First-principles data

Task: estimate the r2SCAN+rVV10 result for the reaction Ru(EtCp)2 → C14H17Ru* + H* (by C-H scission; Ru(EtCp)2 = bis(ethylcyclopentadienyl)ruthenium) at a full inhibitor layer of hexamethyldisilazane (bound by SiMe3(NHSiMe3) → Si2C6H18N* + ½ H2; 1.9 per nm²) on clean (0001) facet of Ru (1.57 nm² cell).
Answer: Bader net atomic charge of the reacting C at the saddle point -0.16 e and Bader net atomic charge of the reacting H at the saddle point -0.06 e

Q: What does r2SCAN+rVV10 give for the reaction Ru(dmbd)(CO)3 → C9H9O3Ru* + H* (by C-H scission; Ru(dmbd)(CO)3 = tricarbonyl(2,3-dimethylbutadiene)ruthenium) on clean (110) facet of W (1.13 nm² cell)?
A: The Bader net atomic charge of the reacting C at the saddle point is -0.60 e and the Bader net atomic charge of the reacting H at the saddle point is -0.17 e.

Task: estimate the r2SCAN+rVV10 result for the reaction toluidine → C7H8N* + H* (by C-H scission; toluidine = p-toluidine) on clean (110) facet of Mo (1.12 nm² cell).
Answer: Bader net atomic charge of the reacting C at the saddle point -0.13 e and Bader net atomic charge of the reacting H at the saddle point -0.21 e